According to HSE06, a N_{O} center in monoclinic ZrO₂ (on the O site with 3 Zr neighbours at a mean 2.09 Å, net spin 0 μB at charge +3 and 1 μB at charge +2, in a metastable form at charge +3) (remark: one charge is never the lowest (negative U); a lower electronic state was found; such energies were too low in their lab check) has a vertical luminescence energy for conduction-band electron capture, initial defect charge +3 of 3.15 eV. According to r2SCAN molecular dynamics, one impact of a neutral 25 eV Ar atom on aminated monoclinic HfO2(001), with 3.8 bridging NH2 and 3.8 bridging OH per nm², after adding 3.8 HF per nm² (incident along the normal, on a line that passes 0.12 Å from F 0.3 Å above the top and 1.94 Å from Hf 0.8 Å below the top, slab at 0 K) (remark: not checked against measurements; the total energy wasn't well conserved; one trajectory, not a mean) has a kinetic energy retained by the reflected argon of 1.53 eV and an E_f/Ei of the scattered Ar of 6.1 %. According to r2SCAN with HSE06 band edges, an Au_{Ca} center in CaF₂ (Fm3̄m) (remark: this method missed its lab check on levels) has a no-phonon line energy for electron trapping by the defect in charge state 0 of 5.08 eV, a reorganisation energy λ for electron capture by a centre of charge 0 of 2.13 eV, an average vibrational quantum for electron capture by a centre of charge 0 of 48 meV, a S (Huang–Rhys, lower bound) for e⁻ capture at q = 0 of 44.4, a classical activation energy for non-radiative electron capture by a centre of charge 0 of 1.02 eV and an emission FWHM at 300 K for electron capture in charge state 0 of 0.88 eV. At the r²SCAN level, Ta on Hf's site near the interface of monoclinic HfO2(001) on amorphous SiO2 (1.0 Å into the monoclinic HfO2 from interface 2, at a site bonded to 7 O) (remark: one site in one model; the same calculation in HSE06 missed its lab check) shows a +1/0 transition energy with respect to the valence-band top of monoclinic HfO₂ of 4.13 eV. According to r2SCAN+rVV10, RuO₄ on anatase TiO₂(101) fluorinated to 5.2 nm⁻² terminal F plus 5.2 nm⁻² bridging F (coverage 0.86 per nm², intact) has a closest nonbonded contact between adsorbate O and surface Ti of 3.57 Å and a maximum change in Ru–O bond length upon adsorption of 0.004 Å. According to HSE06 on r2SCAN geometries, an O atom (bonded to 1 In and 2 Ga; 2.83 Å from the defect) (the lower in coupling of 2 such) at interstitial H (charge -1; as H on metal; nearest metals Ga at 1.6 Å, Zn at 2.7 Å, Ga at 3.1 Å, Ga at 3.2 Å and Zn at 3.3 Å) in non-crystalline In–Ga–Zn oxide with [In]:[Ga]:[Zn] = 1:4:1 (remark: such values missed their lab check; a learned potential made the glass; usually not the lowest form at this charge) has a ¹⁷O C_Q of 3.02 MHz. At the HSE06 ΔSCF level, a Zr atom (bonded to 1 H at 1.94 Å and 6 O at 2.13 to 2.67 Å; bonded to the added H; 5.5 Å into the amorphous Hf0.5Zr0.5O2 from the interface) at interstitial H (charge -2; spin moment 1 μB; 4.5 Å into the amorphous Hf0.5Zr0.5O2 from the interface) in a stack of amorphous Hf0.5Zr0.5O2 on amorphous SiO2 (remark: atoms' shifts narrowly missed their lab check; one small model of the interface; the mean of any spin-split line; includes a wider rearrangement of the stack) shows a Zr 3d XPS peak shift toward higher binding energy from the average position inside the amorphous Hf₀.₅Zr₀.₅O₂ before the defect is introduced of -1.67 eV. According to r2SCAN+rVV10, N adsorbed on clean Nb(110), coverage 3.3 nm⁻² (0.92 nm² cell) has a ⟨q_Bader⟩ before modification, surface Nb sites taking up 1 added N of 0.00 e, a final-state mean Bader charge of surface niobium bonded to 1 added N of 0.32 e, an average initial length of the Nb–Nb back bonds left unbroken by the modification, for surface Nb atoms that bond to 1 added N of 2.832 Å and a ⟨d(Nb–Nb)⟩ of the intact back bonds after modification for surface Nb bonded to 1 of the added N atoms of 2.881 Å. At the ωB97X-D3(BJ) level, the product complex of the gas-phase oxygen transfer IrCl3 + N2O → IrOCl3 + N2 (triplet) shows a scissile N–O bond distance of 5.75 Å, a nitrogen-oxygen bond order from Mayer analysis for the bond that the reaction breaks of 0.00, a r_Ir–O (bond formed during the reaction) of 1.69 Å and a MBO of the Ir–O bond that forms in the reaction of 1.83. According to r2SCAN+rVV10 on rev-vdW-DF2 geometries, an ordered monolayer of the thiol C6H5F9S (R-SH → RS* + ½ H2, R = 1H,1H,2H,2H-perfluorohexyl) on unmodified ruthenium (0001) (2.65 molecules per nm², 1 per cell) (remark: not checked against measurements) has a ΔE_rxn per molecule (vs uncoated surface + gas, negative if favourable) of -2.95 eV and a surface work function prior to functionalisation of 5.18 eV. According to DD-PBE0 on HSE06 geometries, the Oᵢ-Ge_{La} associate in hexagonal La₂O₃ (P3̄m1) (charge +2, spin 1/2, about C1 symmetry, nucleus: O with 1 Ge at 1.77 Å and 3 La at 2.64 to 2.65 Å, 2.71 Å from the atom with the most spin) has a ¹⁷O isotropic hyperfine coupling constant of -3.05 MHz, a ¹⁷O dipolar hyperfine coupling T (A∥ = a_iso + 2T) of -3.77 MHz, a ¹⁷O NQCC of -6.09 MHz and a N↑ − N↓ in the atom's Voronoi cell of 0.019 electrons. At the HSE06-D3(BJ)//r2SCAN+rVV10 level, the reaction O-SiF3* + H2O → O-SiF2(OH)* + HF (co-reactant's ligand exchange; following O-H* + SiF4 → O-SiF3* + HF; the grafted Si is bonded to one O of the surface) on α-cristobalite SiO₂(101) surface with 4.9 single silanol groups/nm² (1.63 nm² cell) (remark: not checked against measurements) shows an energy of adsorption of the unreacted species (exothermic taken as negative) of -0.73 eV, a reaction energy after byproduct desorption, relative to the separated reactants of 0.09 eV, an overall reaction energy at the most favourable site found (isolated reactants → isolated products) of 0.04 eV, a net energy change for adsorption plus surface reaction, starting from separated reactants and excluding product desorption of -0.56 eV and an energy cost of releasing the product molecule from the surface into the gas phase of 0.65 eV.